Computed values

compound	symmetry	system	functional	remark	result
rhombohedral PtV4(10-11) surface	#166	10.5 Å film	DFT-PBEsol	-	γ_surf 3.07 J m-2
Mg2Pt	I4/mcm	Al substituting for Mg, 1 in 16	DFT (r2SCAN)	-	length of lattice vector a 6.305 Å; c 5.617 Å; average of the 4 shortest interatomic distances from the doping site 2.576 Å; ΔV_atom/V_atom -0.863 %
tetragonal Pd12Zr3Sc	#123	In substitutional on Pd (site 4 of 5), 1 in 24	r2SCAN+rVV10	-	ΔE_sub 1.72 eV
RuCoPbO6	P312	(11-20) surface, 7.6 Å film	DFT-PBEsol	doubtful	magnetic moment per atom 0.18 μ_B/atom
hexagonal Ni6PtCo	#187	neutral Ni-site vacancy (site 1 of 2), 24-atom cell	hybrid DFT (HSE06)	doubtful: the cells may be in different spin or electronic states, so their differences needn't come from the stated change	electronic DOS in a window of about ±0.4 eV centered on the Fermi energy 0.337 states/eV per atom; spin polarisation of the electronic states near the Fermi level -35.19 %; total spin moment ms of the cell 21.69 Bohr magnetons; largest on-site spin moment 2.264 Bohr magnetons
tetragonal GaCo4Mn3(100) surface	#139	4.0 Å film	hybrid DFT (HSE06)	-	magnetic moment per atom 2.51 μ_B/atom
trigonal CuMgNaF6(11-20) surface	#149	5.1 Å film	DFT (r2SCAN)	doubtful: the run may have ended in a false, metastable or unconverged electronic or spin state	γ_surf 0.82 J m-2
SrMg2Zn2In2	R-3m	(11-20) surface, 6.9 Å film	PET-MAD-S 1.6 (machine-learned potential)	-	γ_surf 0.74 J m-2
orthorhombic AlGa3P2As2	#35	neutral antisite P on the Ga sublattice (site 2 of 2), 32-atom cell, from the pure elements	mBEEF	doubtful: it includes the strain energy of another functional's geometry	formation enthalpy 3.10 eV
orthorhombic Bi4S3Se3(010) surface	#26	11.5 Å film	hybrid DFT (HSE06)	-	VBM depth below vacuum 5.98 eV
monoclinic Zn4Cd2S5Se	#8	neutral Zn-site vacancy (site 4 of 4), 36-atom cell, from the pure elements	PBEsol+D3(BJ)	doubtful: it includes the strain energy of another functional's geometry	formation enthalpy 3.49 eV
tetragonal Sc5Sb4S(001) surface	#139	14.2 Å film	DFT-PBEsol	-	γ_surf 0.67 J m-2